Computed values

* monoclinic HfO2, V_Hf, net spin 1 μB at charge +1 and 0 μB at charge 0: DD-r2SCAN (remark: the same atoms are lower as another defect; the host also self-traps holes; such values missed their lab check) vertical emission energy if radiative (hole capture at charge 0) 0.06 eV, vertical photoionization energy (hole release from charge +1) 2.76 eV